fergusonite LuTaO4 (C2/c), Nb substituting for Lu (NbLu), site fraction 1/4
functional: PBEsol+SOC
net μ_spin per cell: 1.989 μB
largest atomic spin magnetic moment: 1.336 μB
largest magnitude of the atomic orbital moment μL: 0.071 μB

YCuPb intermetallic (P63mc), (10-10)-oriented surface, film 15.8 angstroms in thickness
functional: r2SCAN+rVV10
WF: 4.45 eV

Sn2HfSiO6 (R3)
functional: DFT-LDA
ε∞ (isotropic average): 4.641
static refractive index n(0) averaged over directions: 2.154
birefringence (ne − no): -0.082

Ta3B2As (P63/mmc), neutral Ta self-interstitial (Ta(i)), 36-atom cell, μi = μi(pure element)
functional: GGA-PBEsol
formation energy: 7.00 eV

Ta4Ga2N (tantalum gallium nitride) (Pbam)
functional: GGA-PBEsol
mean density of states in a window of roughly ±0.4 eV centred on EF: 0.396 states/eV per atom
polycrystalline shear modulus in the Voigt-Reuss-Hill approximation: 110.7 GPa
Hill Young's modulus EH: 282.8 GPa
Poisson's ratio from the Hill-averaged bulk and shear moduli: 0.278
isotropic aggregate VP: 5.128 km s⁻¹
polycrystalline shear wave velocity: 2.845 km s⁻¹

Rb2InBr5 (P4/mmm)
functional: PBEsol+D3
single-crystal elastic constant C44: 3.26 GPa
highest phonon frequency at q = 0 for the cell used in the calculation: 202.5 cm⁻¹
Poisson's ratio from the Hill-averaged bulk and shear moduli: 0.350

Sc3Pd2Ga4 (P-6)
functional: DFT-LDA
mean density of states in a window of roughly ±0.4 eV centred on EF: 0.412 states/eV per atom

HgS (P42/mnm), In substituting for Hg, 1 in 16
functional: GGA-PBEsol
remark: doubtful
substitutional energy: -0.60 eV